PBEsol gives IrRhIn$_{2}$ (space group #123) a volume of 16.4 Å3/atom.
r²SCAN predicts that TiNbVW (space group F-43m) (at 4.5 GPa) has a volume of 15.5 Å3/atom.
PBEsol gives BiInS$_{3}$ (space group #11) a volume of 25.0 Å3/atom.
HSE06 predicts that SrAg2PbS4 (space group I-42m) (+0.75% uniaxial strain along [100]) has a volume of 23.9 Å3/atom.
r²SCAN+D3(BJ) predicts that Bi$_{3}$SbS$_{4}$Br$_{4}$ (space group #1) (biaxially strained by +2.4% in the (100) plane) has a computed energy gap of 1.66 eV.
HSE06 gives SrZnO$_{2}$ (space group #62) a lowest zone-centre optic mode frequency (negative when imaginary) of 44.36 cm^-1.
r²SCAN+rVV10 predicts that AgNi2VS4 (space group P-42m) has a magnetization M of 0.25 μ_B/atom.
PET-OMAD-S (machine-learned potential) predicts that BaSrNBr (space group #160) has a compression modulus of 42 GPa.
MACE-MPA-0 (machine-learned potential) predicts that Al6Sn5 (space group R-3c) has a compression modulus of 48 GPa.
r²SCAN+D4 gives InGa$_{3}$PAs$_{3}$ (space group #38) a computed energy gap of 0.57 eV.
HSE06 predicts that Al$_{2}$SeS (space group #10) has a lowest zone-centre optic mode frequency (negative when imaginary) of 65.59 cm^-1.
revTPSS gives MgZnY (space group #189) a ΔH$_{f}$ of -0.09 eV/atom.